HSE predicts that Cl-site S (S<sub>Cl</sub>) in CsCl (space group Cmmm) (under -3% of biaxial strain in the (110) plane, 25% S) has a calculated maximum gap around the Fermi energy of 2.762 eV, a calculated HOMO-LUMO energy gap ΔE<sub>HL</sub> of 0.904 eV, a net magnetic moment of the simulation cell (spin only) of 1 μ_B and a largest on-site spin moment of 0.815 μ_B. In experiments on undoped CsCl (Pm-3m), the band gap is 8.3 eV.

GGA-PBEsol predicts that Mo-site Fe (Fe<sub>Mo</sub>) in WC-type MoC (5.56% Fe) has a DOS near E<sub>F</sub> (about ±0.4 eV) of 0.240 states/eV per atom.

GGA-PBEsol predicts that RbSn2AsBr2 (space group P-6m2) (remark: doubtful: the k-points may have missed a band edge, or a crossing of bands) has a calculated HOMO-LUMO energy gap ΔE<sub>HL</sub> of 0.048 eV.

GGA-PBEsol gives Ga<sub>2</sub>AlP<sub>3</sub> (space group P6<sub>3</sub>mc) an a-axis lattice constant of 3.840 Å and a c lattice constant of 18.99 Å.